HSE06 (partly with r²SCAN force constants) + T-matrix and Boltzmann transport predicts that a Cr substitutional on Si in zinc-blende GeSi (F$\bar{4}$3m) (chemically ordered model, uncharged defects at 1E20/cm³, 2 unpaired e⁻ per defect) (remark: the same calculation in r2SCAN missed its lab check; leaves out scattering by the defect's spin or reorientation; from a small supercell, whose images affect the defect strongly; the real, disordered material conducts heat much less well) has a thermal conductivity (lattice part, 200 K) of 64.1 W/mK, a thermal conductivity (lattice part, 400 K) of 37.9 W/mK and a thermal conductivity (lattice part, 600 K) of 28.7 W/mK.

PBEsol (partly with r²SCAN force constants) + T-matrix and Boltzmann transport gives a S substitutional on C in 4H-SiC (P6$_{3}$mc) (4H, C h-site, charge state 0, defect density 1e20 cm-3, isotropic average) (remark: the same calculation in r2SCAN missed its lab check; from a small supercell, whose images affect the defect strongly) a thermal conductivity (lattice part, 200 K) of 390 W/mK, a thermal conductivity (lattice part, 400 K) of 155 W/mK and a thermal conductivity (lattice part, 600 K) of 103 W/mK.

r²SCAN + T-matrix and Boltzmann transport gives a Pt substitutional on Mg in periclase (MgO) (charge state 0, 2 unpaired spins, defect concentration 1e20 cm⁻³) (remark: this method missed its lab check; leaves out scattering by the defect's spin or reorientation) a thermal conductivity (lattice part, 200 K) of 50.4 W/mK, a thermal conductivity (lattice part, 400 K) of 29.1 W/mK and a thermal conductivity (lattice part, 600 K) of 19.6 W/mK.

r²SCAN + T-matrix and Boltzmann transport gives a Si substitutional on N in c-BN (1 × 10^20 defects per cm^3, each with charge +2 and 3 unpaired electrons, no phonon scattering by free carriers) (remark: this method missed its lab check on dopants that give free carriers; the defect's scattering is probably a little low; leaves out scattering by the defect's spin or reorientation) a thermal conductivity (lattice part, 200 K) of 798 W/mK, a thermal conductivity (lattice part, 400 K) of 317 W/mK and a thermal conductivity (lattice part, 600 K) of 250 W/mK.

HSE06 (partly with r²SCAN force constants) + T-matrix and Boltzmann transport gives a Co substitutional on Ga in β-Ga$_{2}$O$_{3}$ (C2/m) (octahedral Ga site, neutral charge state, defect concentration 1 × 10²⁰ cm⁻³, directionally averaged) (remark: the same calculation in r2SCAN missed its lab check) a thermal conductivity (lattice part, 200 K) of 25.9 W/mK, a thermal conductivity (lattice part, 400 K) of 11.4 W/mK and a thermal conductivity (lattice part, 600 K) of 7.41 W/mK.

HSE06 (partly with r²SCAN force constants) + T-matrix and Boltzmann transport predicts that interstitial Cr in diamond cubic Si (Fd-3m) (charge +1, 5 unpaired electrons, no free-carrier scattering, 1e20 defects/cm³) (remark: the same calculation in r2SCAN missed its lab check on dopants that give free carriers; leaves out scattering by the defect's spin or reorientation) has a thermal conductivity (lattice part, 200 K) of 139 W/mK, a thermal conductivity (lattice part, 400 K) of 70.6 W/mK and a thermal conductivity (lattice part, 600 K) of 48.8 W/mK.

r²SCAN + T-matrix and Boltzmann transport gives a Bi substitutional on Ga in α-GaN (charge state 0, defect concentration 1×10²⁰ cm⁻³, orientational average) (remark: this method missed its lab check) a thermal conductivity (lattice part, 200 K) of 102 W/mK, a thermal conductivity (lattice part, 400 K) of 67.0 W/mK and a thermal conductivity (lattice part, 600 K) of 51.5 W/mK.

PBEsol (partly with r²SCAN force constants) + T-matrix and Boltzmann transport gives a Si substitutional on P in zinc-blende BP (F$\bar{4}$3m) (1E20 defects/cc, defect charge -1, free-carrier scattering off) (remark: the same calculation in r2SCAN missed its lab check on dopants that give free carriers; the change in the bonds probably reaches beyond the atoms calculated) a thermal conductivity (lattice part, 200 K) of 859 W/mK, a thermal conductivity (lattice part, 400 K) of 310 W/mK and a thermal conductivity (lattice part, 600 K) of 189 W/mK.

HSE06 (partly with r²SCAN force constants) + T-matrix and Boltzmann transport gives interstitial Mg in cubic BAs (F-43m) (charge +2, no free-carrier scattering, 1e20 defects/cm³) (remark: the same calculation in r2SCAN missed its lab check on dopants that give free carriers; from a small supercell, whose images affect the defect strongly) a thermal conductivity (lattice part, 200 K) of 266 W/mK, a thermal conductivity (lattice part, 400 K) of 148 W/mK and a thermal conductivity (lattice part, 600 K) of 114 W/mK.

PBEsol (partly with r²SCAN force constants) + T-matrix and Boltzmann transport predicts that a C substitutional on As in zinc-blende InAs (F$\bar{4}$3m) (1E20 defects/cc, defect charge -1, free-carrier scattering off) (remark: the same calculation in r2SCAN missed its lab check on dopants that give free carriers; the defect's scattering is probably a little low; the host's gap nearly or wholly closes in this functional) has a thermal conductivity (lattice part, 200 K) of 23.1 W/mK, a thermal conductivity (lattice part, 400 K) of 11.3 W/mK and a thermal conductivity (lattice part, 600 K) of 7.16 W/mK.

HSE06 (partly with r²SCAN force constants) + T-matrix and Boltzmann transport gives a B substitutional on As in B3 AlAs (1E20 defects/cc, defect charge -2, free-carrier scattering off) (remark: the same calculation in r2SCAN missed its lab check on dopants that give free carriers; the defect's scattering is probably a little low) a thermal conductivity (lattice part, 200 K) of 72.4 W/mK, a thermal conductivity (lattice part, 400 K) of 40.2 W/mK and a thermal conductivity (lattice part, 600 K) of 27.9 W/mK.

r²SCAN + T-matrix and Boltzmann transport gives an In substitutional on Be in wurtzite BeO (defects of charge -1 at 1×10²⁰ cm⁻³, no scattering by free electrons or holes, mean over crystal directions) (remark: this method missed its lab check on dopants that give free carriers; the defect's scattering is probably a little low) a thermal conductivity (lattice part, 200 K) of 114 W/mK, a thermal conductivity (lattice part, 400 K) of 89.3 W/mK and a thermal conductivity (lattice part, 600 K) of 70.5 W/mK.

HSE06 (partly with r²SCAN force constants) + T-matrix and Boltzmann transport predicts that a substitutional S atom in diamond-cubic Ge (charge state +1, 1 unpaired electron, free-carrier scattering neglected, defect concentration 1 × 10²⁰ cm⁻³) (remark: the same calculation in r2SCAN missed its lab check on dopants that give free carriers; leaves out scattering by the defect's spin or reorientation; from a small supercell, whose images affect the defect strongly) has a thermal conductivity (lattice part, 200 K) of 44.4 W/mK, a thermal conductivity (lattice part, 400 K) of 26.9 W/mK and a thermal conductivity (lattice part, 600 K) of 19.6 W/mK.

HSE06 (partly with r²SCAN force constants) + T-matrix and Boltzmann transport gives an As substitutional on O in B4 ZnO (defects of charge -1 at 1×10²⁰ cm⁻³, no scattering by free electrons or holes, mean over crystal directions) (remark: the same calculation in r2SCAN missed its lab check on dopants that give free carriers; the defect's scattering is probably a little low) a thermal conductivity (lattice part, 200 K) of 44.7 W/mK, a thermal conductivity (lattice part, 400 K) of 23.5 W/mK and a thermal conductivity (lattice part, 600 K) of 15.9 W/mK.

PBEsol (partly with r²SCAN force constants) + T-matrix and Boltzmann transport predicts that Ca on Hf's site in monoclinic HfO2 (P21/c) (charge -2, no free-carrier scattering, 1e20 defects/cm³, averaged over directions) (remark: the same calculation in r2SCAN missed its lab check on dopants that give free carriers; the defect's scattering is probably a little low; the host's anharmonic force constants fit less well than usual) has a thermal conductivity (lattice part, 200 K) of 17.8 W/mK, a thermal conductivity (lattice part, 400 K) of 8.70 W/mK and a thermal conductivity (lattice part, 600 K) of 5.97 W/mK.

r²SCAN + T-matrix and Boltzmann transport predicts that Ca on Al's site in wurtzite AlN (P63mc) (charge -1, no free-carrier scattering, 1e20 defects/cm³, averaged over directions) (remark: this method missed its lab check on dopants that give free carriers; the defect's scattering is probably a little low) has a thermal conductivity (lattice part, 200 K) of 244 W/mK, a thermal conductivity (lattice part, 400 K) of 124 W/mK and a thermal conductivity (lattice part, 600 K) of 85.8 W/mK.

PBEsol (partly with r²SCAN force constants) + T-matrix and Boltzmann transport predicts that Ti at an interstitial site in cubic diamond (C) (electrically neutral, 1x10^20 defects/cc) (remark: the same calculation in r2SCAN missed its lab check; from a small supercell, whose images affect the defect strongly) has a thermal conductivity (lattice part, 200 K) of 991 W/mK, a thermal conductivity (lattice part, 400 K) of 387 W/mK and a thermal conductivity (lattice part, 600 K) of 316 W/mK.

HSE06 (partly with r²SCAN force constants) + T-matrix and Boltzmann transport predicts that Mg on In's site in bixbyite In2O3 (Ia-3) (C2-symmetric In site, charge -1, no free-carrier scattering, 1e20 defects/cm³) (remark: the same calculation in r2SCAN missed its lab check on dopants that give free carriers; the defect's scattering is probably a little low) has a thermal conductivity (lattice part, 200 K) of 20.3 W/mK, a thermal conductivity (lattice part, 400 K) of 8.93 W/mK and a thermal conductivity (lattice part, 600 K) of 6.04 W/mK.

PBEsol (partly with r²SCAN force constants) + T-matrix and Boltzmann transport gives a Sn substitutional on Zn in ZnInGaO$_{4}$ (R3m) (ordered structure, charge state +2, phonon-carrier scattering neglected, defect concentration 1×10²⁰ cm⁻³, directionally averaged) (remark: the same calculation in r2SCAN missed its lab check on dopants that give free carriers; the defect's scattering is probably a little low; the real, disordered material conducts heat much less well) a thermal conductivity (lattice part, 200 K) of 33.2 W/mK, a thermal conductivity (lattice part, 400 K) of 14.6 W/mK and a thermal conductivity (lattice part, 600 K) of 9.37 W/mK.

r²SCAN + T-matrix and Boltzmann transport gives a C substitutional on Ga in zinc-blende GaSb (F$\bar{4}$3m) (1E20 defects/cc, defect charge +1, free-carrier scattering off) (remark: this method missed its lab check on dopants that give free carriers; the defect's scattering is probably a little low) a thermal conductivity (lattice part, 200 K) of 37.2 W/mK, a thermal conductivity (lattice part, 400 K) of 19.5 W/mK and a thermal conductivity (lattice part, 600 K) of 12.8 W/mK.

HSE06 (partly with r²SCAN force constants) + T-matrix and Boltzmann transport predicts that a Sb substitutional on P in cubic AlP (electrically neutral, 1x10^20 defects/cc) (remark: the same calculation in r2SCAN missed its lab check) has a thermal conductivity (lattice part, 200 K) of 62.0 W/mK, a thermal conductivity (lattice part, 400 K) of 36.1 W/mK and a thermal conductivity (lattice part, 600 K) of 25.8 W/mK.

HSE06 (partly with r²SCAN force constants) + T-matrix and Boltzmann transport gives B at an interstitial site in zinc-blende InP (1E20 defects/cc, defect charge +1, free-carrier scattering off) (remark: the same calculation in r2SCAN missed its lab check on dopants that give free carriers; the defect's scattering is probably a little low) a thermal conductivity (lattice part, 200 K) of 30.9 W/mK, a thermal conductivity (lattice part, 400 K) of 17.6 W/mK and a thermal conductivity (lattice part, 600 K) of 12.5 W/mK.

HSE06 (partly with r²SCAN force constants) + T-matrix and Boltzmann transport predicts that a Sn substitutional on Si in β-Si$_{3}$N$_{4}$ (charge state -2, off-site Sn (interstitial–vacancy-like), free-carrier scattering neglected, defect concentration 1×10²⁰ cm⁻³, directionally averaged) (remark: the same calculation in r2SCAN missed its lab check on dopants that give free carriers; the defect's scattering is probably a little low; this method makes the pure crystal's conductivity far too high) has a thermal conductivity (lattice part, 200 K) of 82.6 W/mK, a thermal conductivity (lattice part, 400 K) of 52.4 W/mK and a thermal conductivity (lattice part, 600 K) of 40.1 W/mK.

r²SCAN + T-matrix and Boltzmann transport predicts that an As substitutional on Zr in monoclinic ZrO$_{2}$ (P2$_{1}$/c) (defects of charge -1 at 1×10²⁰ cm⁻³, no scattering by free electrons or holes, mean over crystal directions) (remark: this method missed its lab check on dopants that give free carriers; the defect's scattering is probably a little low; the host's anharmonic force constants fit less well than usual) has a thermal conductivity (lattice part, 200 K) of 14.8 W/mK, a thermal conductivity (lattice part, 400 K) of 7.43 W/mK and a thermal conductivity (lattice part, 600 K) of 5.22 W/mK.

r²SCAN + T-matrix and Boltzmann transport predicts that a Co substitutional on Al in α-Al$_{2}$O$_{3}$ (charge state 0, defect concentration 1×10²⁰ cm⁻³, orientational average) (remark: this method missed its lab check) has a thermal conductivity (lattice part, 200 K) of 67.9 W/mK, a thermal conductivity (lattice part, 400 K) of 25.7 W/mK and a thermal conductivity (lattice part, 600 K) of 16.5 W/mK.